BaCa2Ti2O7 (I4/mmm)
functional: r²SCAN
shear modulus: 96 GPa
Young's modulus: 239 GPa

MnNbOF5·4H2O (P2_1, No. 4)
functional: r2SCAN+U+rVV10
bulk modulus: 20 GPa

Ca7PbMo8O32 (I-4, No. 82)
functional: r²SCAN
energy of formation: -2.65 eV/atom

P2-sodium cobalt oxide (P6_3/mmc, No. 194)
functional: r²SCAN
electrons' distance to the next band at their edge: 0.37 eV
holes' least distance to the next band, among the states near their edge: 0.00 eV
hole mass in the lightest direction: 3.39 mₑ
hole mass in the heaviest direction: 5.36 mₑ
distance from the holes' edge to the other spin's: 0.00 eV
holes' distance to the next band at their edge: 0.25 eV

Hf5TaC6 (C2/m, No. 12)
functional: RPBE
remark: +0.25 eV on another face
adsorption energy of N by RPBE: 0.01 eV

Ag2Al2Se3S (C2, No. 5)
functional: HSE06
computed least direct gap: 2.49 eV
computed band gap with spin-orbit coupling: 2.45 eV
density: 4.68 g/cm³
energy above competing phases: 4 meV/atom

niobium trisulphide-I (P-1, No. 2)
functional: DD-RSH-CAM with spin-orbit coupling
computed excess of the least direct gap over the band gap by DD-RSH-CAM: 0.32 eV

Hf6Ni8Be15 (Fm-3m)
functional: r²SCAN
density: 8.54 g/cm³
energy above competing phases: -11 meV/atom
cohesive energy: 4.99 eV/atom
states at Fermi level: 0.54 per eV per atom

ScInS3 (Cmc2_1, No. 36), neutral S-site vacancy, S-rich
functional: HSE06+D3
defect formation energy: 2.10 eV

Na4HgSe3 (Cc, No. 9)
functional: r2SCAN+rVV10
net moment: 0.00 μB/atom

Ca2TiO4 (I4/mmm, No. 139)
functional: r2SCAN+rVV10
energy of formation: -3.42 eV/atom

Li16Tl15CuZn16S32 (P1), no spin
functional: r2SCANh
volume: 20.9 Å³/atom